Compound	Symmetry	Case	Functional	Remark	Result
4H-silicon carbide	P6₃mc	pair made of substitutional germanium on the silicon site and substitutional arsenic on the silicon site (Ge_Si–As_Si), 4H polytype, charge +1, on the Si site with 4 C at 1.88 to 1.89 Å and the Si site with 4 C at 1.89 to 1.90 Å, atom: As with 4 C at 1.91 to 1.92 Å, part of the defect	HSE06 ΔSCF on r²SCAN geometries	such values missed their lab check	As 3d core-level binding energy shift relative to substitutional As on the Si site in charge state +1 -0.02 eV
zinc blende gallium(III) arsenide	-	pair made of a hydrogen interstitial defect and substitutional selenium on the arsenic site (Hᵢ–Se_As), charge 0, atom: As with 4 Ga at 2.42 to 2.46 Å, 3.0 Å from the defect	HSE06 ΔSCF on r²SCAN geometries	such values missed their lab check; one k-point can split like atoms by about 0.3 eV	ΔBE(As 3d) vs. defect-free bulk -0.14 eV
Al₂O₃ on (110) In₀.₅Ga₀.₅As	-	As atom (bonded to 1 F at 1.89 Å, 1 Ga at 2.41 Å and 1 In at 2.65 Å; bonded to the added F; 0.7 Å into the In0.5Ga0.5As from the interface) at an As dangling bond (backed by two Ga and one In) with added F (charge 0; 0.9 Å into the In0.5Ga0.5As from the interface) in a stack	r²SCAN ΔSCF on HSE06 geometries	atoms' shifts narrowly missed their lab check; one small model of the interface; the alloy is an ordered stand-in	As 3d core-level shift relative to the same atom in the defect-free structure 0.53 eV
CuAu-type In₀.₅Ga₀.₅As	-	pair made of a hydrogen interstitial defect and substitutional tin on the indium site (Hᵢ–Sn_In), In and Ga in alternate (001) planes (the real alloy is mostly random), charge 0, atom: As with 2 Ga at 2.48 to 2.50 Å, 1 Sn at 2.61 Å and 1 In at 2.64 Å, 2.6 Å from the defect	HSE06 ΔSCF on r²SCAN geometries	such values missed their lab check; one k-point can split like atoms by about 0.3 eV	ΔBE(As 3d) vs. defect-free bulk 0.12 eV